PBE0-D3(BJ) run on gas-phase reaction YF2 → YF + F finished: Y-L bond length in the reactant (L = leaving ligand, bound through F) = 1.958 angstrom, summed Wiberg-Mayer bond order to the departing ligand = 0.84, relaxed force constant of the dissociating bond = 328 N/m, Q_Bader(L), L = leaving ligand, reactant geometry = -0.78 e, electronic dissociation energy to unrelaxed fragments = 622 kJ/mol